{"compound": "zinc selenide", "system": "+0.75% (001) biaxial strain", "method": "PW91", "conduction-band effective mass [m0]": 0.09, "measured": "unstrained ZnSe (F-43m): electron mass 0.145 m_e (single crystal, polaron mass, cyclotron resonance)"}